formula, space group, method, enthalpy of formation [eV per atom]
Sr-Pd-Bi compound SrPd6Bi, "P4/mmm, tetragonal", r²SCAN, -0.31